DFT results

Formula & Space group & Functional & Remark & Formation energy [eV/atom] \\
\hline
Nb₃Co₈Al & R3m & r²SCAN & doubtful: it includes the strain energy of another functional's geometry & -0.1 \\
MoSSe & P3̄m1 & LDA & - & -0.9 \\
Cr₃Ge & Pm3̄m & PBEsol & - & 0.1 \\
SiSn & P6₃mc & PBE & - & 0.2 \\
ZnHgS₂ & P4̄m2 & PBEsol & - & -0.5 \\
ZrSe & P6₃/mmc & LDA & - & -1.5 \\
ZrTiN₂ & P3m1 & MACE-MPA-0 (machine-learned potential) & - & -1.7 \\
Cu₂CdTiSe₄ & I4̄2m & r²SCAN & - & -0.7 \\